Calculations on RaMgGe (P4/nmm, tetragonal) with r²SCAN yield a colour CIELAB (L*) of 76, a colour CIELAB (a*) of 0.00, a colour CIELAB (b*) of 1 and a colour CIELAB (C*) of 1.

Calculations on Ga8As7N (F-43m, cubic) with r²SCAN yield a colour CIELAB (L*) of 64, a colour CIELAB (a*) of 1, a colour CIELAB (b*) of -6 and a colour CIELAB (C*) of 6.

Calculations on Pt3Zn5 (Cmmm, orthorhombic) with r²SCAN yield a colour CIELAB (L*) of 79, a colour CIELAB (a*) of 3, a colour CIELAB (b*) of 8 and a colour CIELAB (C*) of 9.

With r²SCAN, we obtain for CaPdSn4 (P21/m) a colour CIELAB (L*) of 87, a colour CIELAB (a*) of 0.00, a colour CIELAB (b*) of 3 and a colour CIELAB (C*) of 3.

With r²SCAN, we obtain for V4Ge2C (Pbam) a colour CIELAB (L*) of 79, a colour CIELAB (a*) of -1, a colour CIELAB (b*) of 5 and a colour CIELAB (C*) of 5.

With r²SCAN, we obtain for Zr6RhP2 (P-62m) a colour CIELAB (L*) of 80, a colour CIELAB (a*) of -1, a colour CIELAB (b*) of 4 and a colour CIELAB (C*) of 5.

Calculations on Rh4Zn3Sn (R-3m, rhombohedral) with r²SCAN yield a colour CIELAB (L*) of 78, a colour CIELAB (a*) of -1, a colour CIELAB (b*) of 1 and a colour CIELAB (C*) of 2.

Calculations on Y4GeSiS2 (I-4m2, tetragonal) with r²SCAN yield a colour CIELAB (L*) of 66, a colour CIELAB (a*) of 1, a colour CIELAB (b*) of 0.00 and a colour CIELAB (C*) of 1.

Calculations on LaPt2O4 (I4_1/a, tetragonal) with r²SCAN yield a colour CIELAB (L*) of 39, a colour CIELAB (a*) of 4, a colour CIELAB (b*) of -16 and a colour CIELAB (C*) of 17.

Calculations on Sb3As (R-3m, rhombohedral) with r2SCAN+rVV10 yield a colour CIELAB (L*) of 97, a colour CIELAB (a*) of 0.00, a colour CIELAB (b*) of 0.00 and a colour CIELAB (C*) of 0.00.

With r²SCAN, we obtain for ZrFe5B2 (Immm, orthorhombic) a colour CIELAB (L*) of 81, a colour CIELAB (a*) of 0.00, a colour CIELAB (b*) of 5 and a colour CIELAB (C*) of 5.

Calculations on La2Ir3Si (R-3m) with r²SCAN yield a colour CIELAB (L*) of 78, a colour CIELAB (a*) of 3, a colour CIELAB (b*) of 0.00 and a colour CIELAB (C*) of 3.

Calculations on YZnGe2 (I4/mmm) with r²SCAN yield a colour CIELAB (L*) of 74, a colour CIELAB (a*) of 4, a colour CIELAB (b*) of -2 and a colour CIELAB (C*) of 5.

Calculations on FeCo4Zn (Cmmm, orthorhombic) with r²SCAN yield a colour CIELAB (L*) of 81, a colour CIELAB (a*) of 0.00, a colour CIELAB (b*) of 4 and a colour CIELAB (C*) of 4.

Calculations on BaCuGe (Pnma, orthorhombic) with r²SCAN yield a colour CIELAB (L*) of 72, a colour CIELAB (a*) of 0.00, a colour CIELAB (b*) of 9 and a colour CIELAB (C*) of 9.

With r²SCAN, we obtain for MgNiRh4Ga2 (P4/mmm, tetragonal) a colour CIELAB (L*) of 80, a colour CIELAB (a*) of 0.00, a colour CIELAB (b*) of 2 and a colour CIELAB (C*) of 2.

With r²SCAN, we obtain for La2CoAl8 (P4/mmm, tetragonal) a colour CIELAB (L*) of 81, a colour CIELAB (a*) of 2, a colour CIELAB (b*) of -2 and a colour CIELAB (C*) of 3.

With r2SCAN+rVV10, we obtain for Sr3In4Bi4 (Immm, orthorhombic) a colour CIELAB (L*) of 78, a colour CIELAB (a*) of 1, a colour CIELAB (b*) of -3 and a colour CIELAB (C*) of 3.

Calculations on Ru5GeSi4 (P4/mmm, tetragonal) with r²SCAN yield a colour CIELAB (L*) of 70, a colour CIELAB (a*) of 1, a colour CIELAB (b*) of -3 and a colour CIELAB (C*) of 4.

Calculations on Zr5Zn3 (Cmmm, orthorhombic) with r²SCAN yield a colour CIELAB (L*) of 80, a colour CIELAB (a*) of 1, a colour CIELAB (b*) of 5 and a colour CIELAB (C*) of 5.

With r²SCAN, we obtain for Sc6Mg2O (Fm-3m, cubic) a colour CIELAB (L*) of 77, a colour CIELAB (a*) of 7, a colour CIELAB (b*) of 12 and a colour CIELAB (C*) of 13.

With r²SCAN, we obtain for Ba2AgZn6Ga (C2/m, monoclinic) a colour CIELAB (L*) of 81, a colour CIELAB (a*) of 1, a colour CIELAB (b*) of 1 and a colour CIELAB (C*) of 2.

With r²SCAN, we obtain for Ba5Au4Zn (P4/mmm, tetragonal) a colour CIELAB (L*) of 71, a colour CIELAB (a*) of -2, a colour CIELAB (b*) of 8 and a colour CIELAB (C*) of 8.

Calculations on La2Al3Ge (R-3m) with r²SCAN yield a colour CIELAB (L*) of 81, a colour CIELAB (a*) of 0.00, a colour CIELAB (b*) of -1 and a colour CIELAB (C*) of 1.